compound, space group, system, method, remark, result
gaseous SiMe2Ph, -, name: dimethyl(phenyl)silicon, G0W0@ωB97X-D3(BJ)//ωB97X-D3(BJ), not checked against measurements, "negative of the energy of occupied level 13 relative to vacuum, counted from the highest, degenerate levels grouped 15.0 eV; negative of the energy of occupied level 14 relative to vacuum, counted from the highest, degenerate levels grouped 15.8 eV; negative of the energy of occupied level 15 relative to vacuum, counted from the highest, degenerate levels grouped 17.3 eV; negative of the energy of occupied level 16 relative to vacuum, counted from the highest, degenerate levels grouped 19.4 eV; negative of the energy of occupied level 17 relative to vacuum, counted from the highest, degenerate levels grouped 22.1 eV; negative of the energy of occupied level 18 relative to vacuum, counted from the highest, degenerate levels grouped 22.6 eV"
amorphous gallium-zinc oxide (1:1 Ga:Zn), -, "O atom (bonded to 3 Zn; 3.55 Å from the defect) at interstitial H (charge -1; as a hydroxyl; nearest metals Zn at 2.4 Å, Zn at 2.4 Å, Zn at 2.6 Å, Zn at 2.7 Å and Zn at 3.2 Å)", r2SCAN, such values missed their lab check; a learned potential made the glass; metals trap two of the electrons; includes a lasting rearrangement of the glass, C_Q (e²qQ/h) of ¹⁷O 4.84 MHz; η (EFG) 0.39
MoSi2, I4/mmm, "interstitial F, under 1 bar each of HF and H2, if no compound forms", r²SCAN+rVV10 on rescaled r²SCAN geometries, not checked against measurements, log10 of the fluorine solubility (atoms per host atom) at 100 °C -73.4; log10 of the fluorine solubility (atoms per host atom) at 400 °C -42.7; log10 of the fluorine solubility (atoms per host atom) at 800 °C -28.3
monoclinic HfO₂, "P2₁/c, #14", Wᵢ center, r2SCAN, the spin is unsure; a lower state may be missing, unpaired electron count at charge -1 1; unpaired electron count at charge -2 0.0; W local moment for q = -1 (PAW sphere) 0.75 Bohr magnetons
fluorine-terminated m-ZrO₂(1̄11) with a F surface density of 18.0 nm⁻², -, "ligand transfer F* + Al(C2H5)3 → C2H5* + AlF(C2H5)2, which hands C2H5 to a top Zr atom (originally bonded to 5 F and 3 O), 1.33 nm² cell", HSE06-D3(BJ)//r²SCAN+rVV10, "not checked against measurements; the starting site has a lower form; the surface is metastable, as it has a lower form", "adsorption energy before reaction (negative if bound) -1.05 eV; E_rxn, isolated reactants to isolated products 0.01 eV; reaction energy from the separated reactants to the adsorbed products, before desorption -1.59 eV; energy to desorb the gaseous product 1.60 eV"
α-Al₂O₃, "R3̄c, #167", "Ge_Al–Mg_Al, charge -1, spin 1/2, about C3 symmetry, nucleus: O with 2 Al at 1.83 to 1.84 Å, 1 Ge at 2.02 Å and 1 Mg at 2.11 Å, 2.02 Å from the atom with the most spin, mean of 3 alike", HSE06, this charge is never the stable one, Np↑ − Np↓ in the atom's PAW sphere 0.045 electrons
polar Pca2₁ phase of Hf₀.₅Zr₀.₅O₂ with 6.25 cat.% Er and compensating vacancies on 1.56% of O sites, -, "(001) film at 0% biaxial strain, one quasi-random Hf15Zr15Er2O63 cell, uniform polarization reversal with the polar and spacer layers swapping roles", PBEsol, not checked against measurements, polarization reversal barrier 47.8 meV per formula unit; energy difference between the reversed and initial states at fixed dopant positions 16.3 meV per formula unit; spontaneous polarization Ps (half the switched charge along c) 49.3 μC/cm2
GaInZnO₄, "R3m, #160", "Ba_In center, ordered model, charge -1", r2SCAN, -, Ba-O bond length (3 nearest O atoms) 2.51 Å; longitudinal force constant ΦL(Ba–O) for the 3 O atoms nearest to Ba 4.3 eV/Å²; barium–oxygen separation for the 4th to 6th closest neighbouring oxygen atoms 2.60 Å; radial spring constant between barium and the 4th to 6th closest oxygen atoms 2.8 eV/Å²